{"formula": "Li2CdSiGe2", "sg": "R3m", "case": "V_Si^{0} defect, 24-site supercell", "xc": "RPBE", "electronic DOS in a window of about ±0.4 eV centered on the Fermi energy [states/eV per atom]": 0.231}